Computed values

[r2SCAN with semicore states] low-density non-crystalline InGaZnO4 (mass density 5.53 g/cm³), O atom (bonded to 2 In and 2 Zn at 2.01 to 2.16 Å), melt-quench model no. 1, without defects (remark: such values missed their lab check; a learned potential made the glass): quadrupole coupling C_Q of ¹⁷O = -3.69 MHz